CsHgP (Cmcm) by r2SCAN+rVV10 -> formation enthalpy -0.38 eV atom⁻¹
stannite Cu2HgGeS4 (I-42m) by r2SCAN -> formation enthalpy -0.38 eV atom⁻¹
MgPtZr (F-43m) by PBEsol -> formation enthalpy -0.56 eV atom⁻¹
As2Hg3S12W7 (P1) by HSE06 -> formation enthalpy -0.66 eV atom⁻¹
CaCdIP (P6_3mc) by r2SCAN -> formation enthalpy -1.08 eV atom⁻¹
BiPb3ScTh3 (Cm) by PBEsol -> formation enthalpy -0.35 eV atom⁻¹
CsTa(BO3)2 (R3m) by r2SCAN -> formation enthalpy -2.74 eV atom⁻¹
Na4RbSbSn (R3m) by r2SCAN -> formation enthalpy -0.30 eV atom⁻¹
F3IPb2 (P4/nmm) by r2SCAN+rVV10 -> formation enthalpy -2.13 eV atom⁻¹
SSe2Y (Cmcm) by vdW-DF3-opt2 -> formation enthalpy -1.40 eV atom⁻¹
Rb2PdSe2 (Immm) by r2SCAN+rVV10 -> formation enthalpy -1.05 eV atom⁻¹
Cs3Ag3As2 (R-3m) by PBEsol -> formation enthalpy -0.34 eV atom⁻¹